First-principles data

Within DFT-PBE, trigonal BiNaTe₂ in P3m1 (remark: doubtful) is found to have an electron effective mass m* of 0.86 m₀.
β-tin elemental silicon in I4₁/amd was studied in LDA (VWN), where its electronic DOS in a window of about ±0.2 eV centered on the Fermi energy equals 0.354 states/eV per atom and its ⟨vF⟩ equals 12.67 10⁵ m/s.
Within DFT-PBEsol, orthorhombic Na₃PAs₂I₂ in Fmm2 is found to have a cell volume per atom of 31.9 A^3/atom.
trigonal Pb₃S₂Se in P-3m1 was studied in PBEsol0, where its calculated energy band gap equals 1.26 eV.
Within EAM (force field), W6CoCu in Pm-3 (remark: without LO-TO splitting) is found to have a highest phonon wavenumber at q = 0 (without LO–TO splitting) of 303 cm^-1.
Within PET-MAD-S 1.6 (machine-learned potential), hexagonal MoHfN₂ in P-6m2 ((0001) plane strained biaxially by +2%, remaining dimensions unchanged) is found to have a frequency of the lowest Γ-point optical mode (negative values denote imaginary frequencies) of 109.5 cm^-1.
Within GLLB-SC, TiSiC2 in P3m1 (on the lattice of ZrSiC2) is found to have a calculated energy band gap of 1.69 eV.
rhombohedral Ni₂PtRu in R-3m (lattice parameters set to CoPtNi₂ values) was studied in DFT-PBEsol, where its ⟨dNN⟩ equals 2.508 angstrom and its mean Ru-site bond distance (CN = 12) equals 2.536 angstrom.